Calculated properties

amorphous Ga-Zn mixed oxide with a molar Ga-to-Zn ratio of 1:5, O atom (bonded to 1 Ga and 3 Zn; 2.91 Å from the defect) at an O vacancy holding one H (charge +1; as H on metal; the missing O was bonded to 2 Ga and 1 Zn; nearest metals Ga at 1.7 Å, Zn at 1.8 Å, Ga at 3.0 Å, Zn at 3.5 Å and Zn at 3.5 Å) by LAK on r²SCAN geometries (remark: such values missed their lab check; a learned potential made the glass; includes a lasting rearrangement of the glass) → quadrupole coupling C_Q of ¹⁷O 1.95 MHz
surface reaction AlF(ads) + H(ads) → Al(ads) + HF(ads) on Al/Co-terminated CoAl(110) by rev-vdW-DF2 → Al-F distance in the transition state (breaking bond) 4.46 Å, F-H distance in the transition state (forming bond) 0.95 Å, magnitude of the transition state's imaginary frequency (rigid slab) 33 cm-1, net Bader charge on the adsorbate in the transition state 0.76 e, zero-point correction to the forward barrier 0.05 eV
gaseous Ir(CH2CHCH2)(CO)3 by ωB97X-D3(BJ) → dipole moment 1.85 D
Ru(chd)(CO)2 adsorbed on Ru(10-15), chd: 1,3-cyclohexadiene by r²SCAN+rVV10//rev-vdW-DF2 (remark: the same calculation in rev-vdW-DF2 missed its lab check; some starts fell apart, so it may be short-lived) → formation energy (against Ru(s), CH4(g), H2O(g) and H2(g)) 6.35 eV
4H-SiC, substitutional gadolinium on the carbon site, 2a site, CN = 4 (Si), d$_{avg}$ = 1.89 Å by r²SCAN with HSE06 band edges (remark: a charge may not be stable; the host's gap may be too narrow; this method missed its lab check; 4f levels left out) → transition level above valence band (+1/0) 2.59 eV, transition level below conduction band (+1/0) 0.55 eV, transition level above valence band (0/-1) 2.61 eV, transition level below conduction band (0/-1) 0.52 eV
reaction SiH$_{3}$(SH)(g) + e⁻ → SiH$_{3}$⁺(g) + SH(g) + 2e⁻ by ωB97M-V//ωB97X-D3(BJ) (remark: not checked against measurements) → thermochemical threshold energy at 0 K 11.74 eV
Ir(111), with a quarter layer of O in fcc hollows (2×2), surface Ir atom (bonded to 9 Ir, and to C of the adsorbate; 1.0 Å below the adsorbate-free surface's top heavy atom) beside intact adsorbed dicobalt hexacarbonyl tert-butylacetylene, coverage 0.98 per nm² by r²SCAN+rVV10 (remark: at best metastable, as a reacted form is lower) → shortest bond length Ir-Ir 2.71 Å, longest bond length Ir-Ir 2.88 Å, bond length Ir-C (to the adsorbate) 2.07 Å
Ag (Fm$\bar{3}$m), pure shear stress on the (001) plane in the [100] direction by r2SCAN → strain energy (at 12.2% shear strain) 26.2 meV/atom, strain energy (at 14% shear strain) 30.6 meV/atom
gas-phase DEA reaction TaF$_{3}$ + e⁻ → TaF$_{2}$⁻ + F by r²SCAN-D4//ωB97X-D3(BJ) (remark: not checked against measurements; a ground state's spin is unsure) → thermochemical threshold energy at 0 K 5.40 eV
gas-phase reaction PCl → P + Cl by CCSD(T)//PBE0-D3(BJ) → bond dissociation enthalpy at 298 K 307.0 kJ/mol
aqueous conversion of [Cu(C4H4O5)(H2O)5] (octahedral, doublet, ligand bound by 1 carboxyl O, protonated at alcohol O) to [Cu(C4H4O5)(H2O)3] (octahedral, doublet, ligand bound by 1 alcohol OH and 2 carboxyl O, protonated at coordinated alcohol O), balanced by liquid water; ligand, in any protonation state: L-malate by ωB97M-V/SMD//B3LYP-D4 with no outer waters (remark: not checked against measurements) → standard Gibbs energy change at 25 °C -18.1 kJ/mol
In-Ga-Zn oxide (amorphous, 3:1:2 metal atomic ratio), Zn atom (neighbours O at 1.95, 1.99, 2.00, 2.07 and 2.46 Å; nearest metal Ga at 2.94 Å; 2.47 Å from the defect) at interstitial H (charge +1; as a hydroxyl; nearest metals Zn at 2.5 Å, Ga at 2.5 Å, In at 2.6 Å, In at 2.8 Å and In at 2.9 Å) by HSE06 ΔSCF on r²SCAN geometries (remark: not checked against measurements; a learned potential made the glass; without the cell's charged background, about 0.2 eV higher per unit of positive charge) → core-level Zn 2p binding-energy shift (relative to its element's mean in the defect-free film) 0.39 eV
slab model of the orthorhombic Pca21 ZrO$_{2}$ (101) surface (free-standing, 8 cation layers), polar direction c, strained -3% along both in-plane directions, compensating ions added per 35 Å² cell: 1 OH⁻ on the positive side, 1 H⁺ on the negative side by r²SCAN+rVV10 (remark: not checked against measurements) → mean bond length of O bound to 2 cations (at the polarization's negative face) 1.97 Å, mean Bader charge of O bound to 2 cations (at the polarization's negative face) -1.25 e, mean bond length of O bound to 3 cations (at the polarization's negative face) 2.13 Å, mean Bader charge of O bound to 3 cations (at the polarization's negative face) -1.31 e, mean bond length of OH bound to 2 cations (at the polarization's negative face) 2.22 Å, mean Bader charge of OH bound to 2 cations (at the polarization's negative face) -0.71 e
gaseous AsI2, name: arsenic diiodide by ωB97M-V//ωB97X-D3(BJ) (remark: not checked against measurements; a ground state's spin is unsure) → adiabatic electron affinity 2.11 eV
reaction 2 Ru(acac)3(g) + 21/2 [AlH(CH3)2]2(g) → Ru2Al3(s) + 4 AlH2(acac)(g) + 14 Al(CH3)3(g) + 2 Hacac(g) + 11/2 H2(g), Hacac: acetylacetone (enol), acac: acetylacetonate by ωB97M-V with measured sublimation enthalpies and rev-vdW-DF2's formation energy of the solid (remark: this method missed its lab check) → reaction enthalpy at 298 K -4.59 eV
ZrN (Fm$\bar{3}$m), under uniaxial tension along [100], all other stress components relaxed by r2SCAN (remark: past the first instability in r2SCAN) → volume change (at 10% tensile strain) 6.9 %, volume change (at 12.5% tensile strain) 8.6 %, volume change (at 15% tensile strain) 10.2 %